HgPbO$_{2}$ [R-3m] was studied in r2SCAN, where its energy of the lowest opposite-spin conduction state above the conduction band minimum equals 0.00 eV, its vertical energy gap from the conduction band edge to the next band up equals 2.10 eV, its closest approach in energy of the top valence band to the next lower band around the VBM equals 1.56 eV, its hole effective mass in the lightest direction equals 1.04 m₀, its largest principal effective mass of holes equals 1.46 m₀ and its absolute VBM offset between spin channels equals 0.00 eV. strontium orthoplumbate [Pbam] was studied in a calculation of effective masses (r2SCAN on HSE06's structure, without spin-orbit coupling), where its energy of the lowest opposite-spin conduction state above the conduction band minimum equals 0.00 eV, its vertical energy gap from the conduction band edge to the next band up equals 1.23 eV, its closest approach in energy of the top valence band to the next lower band around the VBM equals 0.00 eV, its hole effective mass in the lightest direction equals 2.49 m₀, its largest principal effective mass of holes equals 6.90 m₀ and its absolute VBM offset between spin channels equals 0.00 eV.